Simulation summary

At the r²SCAN level, half-Heusler LuPtSb shows a volume of 22.8 Å³/atom.
At the r2SCAN+rVV10 level, HfZrSe4 (Pmc21, orthorhombic) shows a volume of 25.8 Å³/atom.
At the r2SCAN+rVV10 level, Na2Ba3O4(0001) surface (R-3m, rhombohedral) (remark: about 0.6 eV more on a face of like energy) shows a semilocal ionisation energy of 2.70 eV and a semilocal electron affinity of -0.12 eV.
At the r2SCAN+rVV10 level, LiMg2InO4 (P4/mmm, tetragonal) shows a volume of 9.8 Å³/atom.